We ran HSE06 ΔSCF on r²SCAN+rVV10 geometries on a C atom (in C3H7Cl2Si; bonded to 3 H and C) of the adsorbed product of the step Si-H* + Si(nPr)Cl3 → Si-Si(nPr)Cl2* + HCl on Si(100)-(2×1), with one H on each dimer atom (coverage 0.85 per nm²) (remark: its lab check passed, but had no case like this; the product may have lower forms) and found that its core-level C 1s binding energy (from the vacuum level of the adsorbate-free surface, calibrated to one measured line) is 289.33 eV.
We ran PBEsol ΔSCF on r²SCAN+rVV10 geometries on a C atom (in C7H18NSi, which has no bond to the surface; bonded to 2 H, N and C; one of 2 alike) of reacted trimethyl(pyrrolidino)silane (turned into C7H18NSi (with H from the slab, with no bond to the surface)) on O-terminated TiN(111) (1 ML of O on the sites of the next N layer, with H on one third of the O atoms) (coverage 1.08 per nm²) (remark: its lab check passed, but had no case like this; an idealized termination; other products may be lower; the hole is probably overscreened in this small cell; a charge-transfer final state, so the main line may lie higher) and found that its core-level C 1s binding energy (from the Fermi level, calibrated to one measured line) is 287.46 eV.
When a C atom (bonded to 3 F and C) of intact adsorbed CF3COOH on Ru(0001) with one hcp-bound O atom per four top-layer Ru atoms (2×2 periodicity) (coverage 0.99 per nm²) is calculated with PBEsol ΔSCF on r²SCAN+rVV10 geometries (remark: its lab check passed, but had no case like this), the core-level C 1s binding energy (from the Fermi level, calibrated to one measured line) is 291.87 eV.
When a C atom (bonded to 3 H and C) of intact adsorbed MeCHO on amorphous HfO2 bearing 6.7 OH groups per square nanometer (coverage 0.84 per nm²) is calculated with r²SCAN ΔSCF on r²SCAN+rVV10 geometries (remark: its lab check passed, but had no case like this; one small patch, and a learned potential made the glass; a bond of the surface opens), the core-level C 1s binding energy (from the vacuum level of the adsorbate-free surface, calibrated to one measured line) is 289.58 eV.
We ran PBEsol ΔSCF on r²SCAN+rVV10 geometries on a C atom (in C2F3O2; bonded to 3 F and C) of reacted CF3COOH (split into C2F3O2 (on Si) and H (on O)) on dried amorphous SiO2, with strained, exposed Si and 1.4 free OH per nm² (coverage 0.69 per nm²) (remark: its lab check passed, but had no case like this; one small patch, and a learned potential made the glass; the surface is metastable, as it has a lower form; other products may be lower) and found that its core-level C 1s binding energy (from the vacuum level of the adsorbate-free surface, calibrated to one measured line) is 298.36 eV.
When a C atom (bonded to 3 H and N; one of 6 alike) of intact adsorbed ZrCp(NMe2)3 on clean Rh(111) (coverage 1.01 per nm²) is calculated with PBEsol ΔSCF on r²SCAN+rVV10 geometries (remark: its lab check passed, but had no case like this), the core-level C 1s binding energy (from the Fermi level, calibrated to one measured line) is 285.30 eV.
When a C atom (bonded to 3 H and N; one of 6 alike) of intact adsorbed HfCp(NMe2)3 on pristine (001) facet of C54-type TiSi2 (coverage 0.64 per nm²) is calculated with r²SCAN ΔSCF on r²SCAN+rVV10 geometries (remark: its lab check passed, but had no case like this; the thin slab distorts; the surface is metastable, as it has a lower form; partly dissociated, with a bond stretched by over 18%; the hole is probably overscreened in this small cell; a charge-transfer final state, so the main line may lie higher), the core-level C 1s binding energy (from the Fermi level, calibrated to one measured line) is 286.02 eV.
When a C atom (in C11H13Hf; bonded to H, 2 C and Hf; one of 10 alike) of reacted HfCp2Me2 (split into C11H13Hf (on O) and CH3 (on Mo)) on Mo(110) with one threefold-site O atom per two top-layer Mo atoms (2×1 periodicity) (coverage 0.89 per nm²) is calculated with r²SCAN ΔSCF on r²SCAN+rVV10 geometries (remark: its lab check passed, but had no case like this; other products may be lower), the core-level C 1s binding energy (from the Fermi level, calibrated to one measured line) is 284.60 eV.
When a C atom (in C4F4; bonded to 2 F and C) of reacted hexafluorobutadiene (split into 2 × F (on Al) and C4F4 (on Al and Ni)) on bare, unpassivated (110) NiAl (coverage 1.08 per nm²) is calculated with PBEsol ΔSCF on r²SCAN+rVV10 geometries (remark: its lab check passed, but had no case like this; other products may be lower), the core-level C 1s binding energy (from the Fermi level, calibrated to one measured line) is 287.96 eV.
When a C atom (bonded to 3 H and C; one of 2 alike) of intact adsorbed AlMe2(OiPr) on Ir(111)-(2×2) with 0.25 ML of O in fcc sites (coverage 0.98 per nm²) is calculated with PBEsol ΔSCF on r²SCAN+rVV10 geometries (remark: its lab check passed, but had no case like this; at best metastable, as a reacted form is lower), the core-level C 1s binding energy (from the Fermi level, calibrated to one measured line) is 283.84 eV.
When a C atom (in C4H12HfN2; bonded to 3 H and N; C-N 1.46 Å) of the adsorbed product of the step Hf(NMe2)3* → Hf(NMe2)2* + NMe2* (earlier: Hf(NMe2)4 dissociates at its bond to NMe2) on bare w-ZnO(10-10) (coverage 0.75 per nm²) is calculated with PBEsol ΔSCF on r²SCAN+rVV10 geometries (remark: its lab check passed, but had no case like this; the product may have lower forms), the core-level C 1s binding energy (from the vacuum level of the adsorbate-free surface, calibrated to one measured line) is 291.04 eV.
When bare diamond(100), with symmetric dimers (2×1) is calculated with PBEsol ΔSCF on r²SCAN+rVV10 geometries, the core-level C 1s binding energy (interior line, about 3 Å deep, from the vacuum level, calibrated to one measured line) is 291.06 eV.
When a C atom (in C5HF6O2; bonded to 3 F and C; one of 2 alike) of reacted hexafluoroacetylacetone (enol) (split into C5HF6O2 (on Ga) and H (on O)) on amorphous InGaZnO4 bearing 6.9 OH groups per square nanometer (coverage 0.86 per nm²) is calculated with r²SCAN ΔSCF on r²SCAN+rVV10 geometries (remark: its lab check passed, but had no case like this; one small patch, and a learned potential made the glass; the surface is metastable, as it has a lower form; other products may be lower; less sure, as electrons probably drifted into a level that the hole pulls down), the core-level C 1s binding energy (from the vacuum level of the adsorbate-free surface, calibrated to one measured line) is 297.56 eV.
When a C atom (bonded to 2 H, O and C) of intact adsorbed SiMe3(OEt) on amorphous Al2O3 bearing 7.2 OH groups per square nanometer (coverage 0.90 per nm²) is calculated with HSE06 ΔSCF on r²SCAN+rVV10 geometries (remark: its lab check passed, but had no case like this; one small patch, and a learned potential made the glass; the surface is metastable, as it has a lower form), the core-level C 1s binding energy (from the vacuum level of the adsorbate-free surface, calibrated to one measured line) is 292.41 eV.
We ran r²SCAN ΔSCF on r²SCAN+rVV10 geometries on a C atom (in C2H5S; bonded to 2 H, C and S) of reacted EtSH (split into C2H5S (on La) and H (on O)) on hydroxylated hexagonal La2O3(0001) surface at a coverage of 10.0 OH nm⁻² (coverage 0.83 per nm²) (remark: its lab check passed, but had no case like this; one of several forms of this termination; the surface is metastable, as it has a lower form; other products may be lower; a little less sure, as it converged slowly) and found that its core-level C 1s binding energy (from the vacuum level of the adsorbate-free surface, calibrated to one measured line) is 289.08 eV.
When a C atom (bonded to 3 H and N) of intact adsorbed HNEtMe on bare, unpassivated (110) RuAl (coverage 1.00 per nm²) is calculated with r²SCAN ΔSCF on r²SCAN+rVV10 geometries (remark: its lab check passed, but had no case like this), the core-level C 1s binding energy (from the Fermi level, calibrated to one measured line) is 285.78 eV.